Calculated properties

According to DFT (PBEsol), corundum-type V2O3 [R-3c, no. 167] (-0.5% biaxial strain parallel to (11-20)) has an electronic density of states near the Fermi level (within about 0.2 eV) of 0.312 states/eV per atom, a spin polarisation in the vicinity of the Fermi level of 26.78 % and a maximum local spin moment of 1.010 μB. When unstrained V2O3 (R-3c) is measured, the ordered moment is 1.2 μB (for V).
At the r2SCAN meta-GGA level, In6Mg2SrBa [C222, no. 21] (-4.5% biaxial strain parallel to (001)) shows an electronic density of states near the Fermi level (within about 0.2 eV) of 0.322 states/eV per atom, a strain energy of 35.63 meV per atom and an average in-plane normal stress (+ tensile, − compressive) of -4.665 GPa.
According to HSE06 hybrid DFT, ordered Hf0.5Ti1.5P [I4mm, no. 107] has an electronic density of states near the Fermi level (within about 0.2 eV) of 0.381 states/eV per atom, a G_VRH of 89.31 GPa, a polycrystalline Young's modulus (Hill) of 227.5 GPa, an elastic stiffness coefficient c11 of 247.4 GPa, an elastic stiffness coefficient c12 of 142.3 GPa and an elastic stiffness coefficient c13 of 97.55 GPa.
According to OFR2, Bi2Ag2SeS5 [Cm, no. 8] (under 3 GPa) (remark: doubtful: the average over energy may be far from the value at the Fermi level itself, and can even change the other way) has an electronic density of states near the Fermi level (within about 0.2 eV) of 0.467 states/eV per atom.
According to v2-sregTM, MoWCo4Ni2 [Cmmm] (+2.4% biaxial strain in the (010) plane, other dimensions held) has an electronic density of states near the Fermi level (within about 0.2 eV) of 1.198 states/eV per atom.
According to DFT (PBEsol), TaSiSe2 [P6_3/mmc, no. 194] has an electronic density of states near the Fermi level (within about 0.2 eV) of 0.343 states/eV per atom, a G_VRH of 34.28 GPa, a polycrystalline Young's modulus (Hill) of 89.21 GPa, an elastic stiffness coefficient c11 of 145.4 GPa, an elastic stiffness coefficient c12 of 34.48 GPa and an elastic stiffness coefficient c13 of 27.24 GPa.
According to mBEEF, NiMnCo2Fe6 [P4mm, no. 99] has an electronic density of states near the Fermi level (within about 0.2 eV) of 0.599 states/eV per atom, a spin polarisation in the vicinity of the Fermi level of -15.32 % and a maximum local spin moment of 2.928 μB.
According to r2SCAN meta-GGA, Ca2CuGa3Al4 [P-4m2] has an electronic density of states near the Fermi level (within about 0.2 eV) of 0.211 states/eV per atom, a G_VRH of 38.65 GPa, a polycrystalline Young's modulus (Hill) of 97.74 GPa, an elastic stiffness coefficient c11 of 122.0 GPa, an elastic stiffness coefficient c12 of 40.26 GPa and an elastic stiffness coefficient c13 of 36.45 GPa.
At the TM level, CrNi3 [Pmmm] shows an electronic density of states near the Fermi level (within about 0.2 eV) of 1.160 states/eV per atom, a mean Fermi velocity ⟨vF⟩ of 2.578 10⁵ m/s, a spin polarisation in the vicinity of the Fermi level of 18.18 % and a maximum local spin moment of 0.755 μB.
At the DFT (PBEsol) level, Pt2Ta3ZrGe4 [Cm, no. 8] shows an electronic density of states near the Fermi level (within about 0.2 eV) of 0.380 states/eV per atom.
At the rev-vdW-DF2 level, Hf3S2Te4 [P3m1] shows an electronic density of states near the Fermi level (within about 0.2 eV) of 0.241 states/eV per atom.
According to SOGGA, Hf5C4O [R-3m, no. 166] (uniaxial strain ε = -2% along [11-20]) has an electronic density of states near the Fermi level (within about 0.2 eV) of 0.276 states/eV per atom.
At the r2SCAN meta-GGA level, V7Pt [I4/mmm] shows an electronic density of states near the Fermi level (within about 0.2 eV) of 0.707 states/eV per atom.
At the MS0 level, Al3Ni2Ta [P4/mmm, no. 123] shows an electronic density of states near the Fermi level (within about 0.2 eV) of 0.378 states/eV per atom.
At the r2SCAN meta-GGA level, NaCl-type InTe (+2.4% [111] uniaxial strain, lateral dimensions fixed) shows an electronic density of states near the Fermi level (within about 0.2 eV) of 0.496 states/eV per atom, a mean Fermi velocity ⟨vF⟩ of 9.165 10⁵ m/s, a strain energy of 3.506 meV per atom and a uniaxial stress (tension positive) of 1.526 GPa.
According to r2SCAN meta-GGA, AlSc2CSn [P4/mmm] has an electronic density of states near the Fermi level (within about 0.2 eV) of 0.467 states/eV per atom.
At the SCAN+rVV10 level, TlAgO2 [R-3m, no. 166] shows an electronic density of states near the Fermi level (within about 0.2 eV) of 0.234 states/eV per atom and a mean Fermi velocity ⟨vF⟩ of 2.193 10⁵ m/s.
At the SCAN+rVV10 level, Mo2Al2CrC5 [R3m, no. 160] shows an electronic density of states near the Fermi level (within about 0.2 eV) of 0.455 states/eV per atom, a spin polarisation in the vicinity of the Fermi level of 16.75 % and a maximum local spin moment of 2.075 μB.
At the r²SCAN+D3(BJ) level, SrO4 [P2/m] (remark: doubtful: a missing or small moment may come from starting with too little spin, or none) shows an electronic density of states near the Fermi level (within about 0.2 eV) of 1.134 states/eV per atom.
According to rVV10, UGe3 [Pm-3m, no. 221] has an electronic density of states near the Fermi level (within about 0.2 eV) of 1.077 states/eV per atom, a mean Fermi velocity ⟨vF⟩ of 2.889 10⁵ m/s, a G_VRH of 57.47 GPa, a polycrystalline Young's modulus (Hill) of 144.3 GPa, an elastic stiffness coefficient c11 of 154.6 GPa and an elastic stiffness coefficient c12 of 70.35 GPa.
At the r²SCAN+D3(BJ)-ATM level, AlRu4Nb2Ti [R-3m, no. 166] (-2% biaxial strain parallel to (0001)) shows an electronic density of states near the Fermi level (within about 0.2 eV) of 0.296 states/eV per atom, a strain energy of 16.25 meV per atom and an average in-plane normal stress (+ tensile, − compressive) of -9.059 GPa.
According to r2SCAN meta-GGA, ZnHg2Sb2 [P3m1, no. 156] has an electronic density of states near the Fermi level (within about 0.2 eV) of 0.385 states/eV per atom.
At the HSE06 hybrid DFT level, NpP [Fm-3m, no. 225] shows an electronic density of states near the Fermi level (within about 0.2 eV) of 0.610 states/eV per atom, a spin polarisation in the vicinity of the Fermi level of 61.39 % and a maximum local spin moment of 3.293 μB. As measured, it has an ordered moment of 2.3 μB (NaCl type, for Np, larger of two moments in 3+3- structure).
According to DFT-LDA, IrCo2PdSi4 [Pmmm] has an electronic density of states near the Fermi level (within about 0.2 eV) of 0.559 states/eV per atom.
At the HSE06 hybrid DFT level, Au5Ir3 [P4/mmm, no. 123] shows an electronic density of states near the Fermi level (within about 0.2 eV) of 0.589 states/eV per atom.
At the N12 level, NiPt4Co2Fe [P2/m, no. 10] shows an electronic density of states near the Fermi level (within about 0.2 eV) of 1.173 states/eV per atom, a spin polarisation in the vicinity of the Fermi level of -59.63 % and a maximum local spin moment of 2.769 μB.
According to r2SCAN meta-GGA, Al2ZnTa [P4/mmm, no. 123] has an electronic density of states near the Fermi level (within about 0.2 eV) of 0.387 states/eV per atom, a mean Fermi velocity ⟨vF⟩ of 6.608 10⁵ m/s, a G_VRH of 84.69 GPa, a polycrystalline Young's modulus (Hill) of 211.5 GPa, a relative energy vs. the I4/mmm polymorph of 20.41 meV per atom and a Poisson's ratio (Voigt–Reuss–Hill average) of 0.248.
At the AM05 level, TlPd2La2 [P4/mbm, no. 127] (remark: doubtful) shows an electronic density of states near the Fermi level (within about 0.2 eV) of 0.559 states/eV per atom.
According to TM, PdPtSi2 [R3m, no. 160] has an electronic density of states near the Fermi level (within about 0.2 eV) of 0.472 states/eV per atom, a mean Fermi velocity ⟨vF⟩ of 4.213 10⁵ m/s and a relative energy vs. the Fm-3m polymorph of -13.29 meV per atom.
At the r2SCAN meta-GGA level, Au2CdGeTe4 [I-42m] shows an electronic density of states near the Fermi level (within about 0.2 eV) of 0.074 states/eV per atom.
At the r2SCAN meta-GGA level, Mo (uniaxial strain ε = +2.4% along [001]) shows an electronic density of states near the Fermi level (within about 0.2 eV) of 0.577 states/eV per atom, a mean Fermi velocity ⟨vF⟩ of 8.219 10⁵ m/s and a uniaxial stress (tension positive) of 9.571 GPa.
According to AM05, MoNbBa2O6 [Fm-3m, no. 225] (remark: not the ground state) has an electronic density of states near the Fermi level (within about 0.2 eV) of 0.365 states/eV per atom and a maximum local spin moment of 0.000 μB.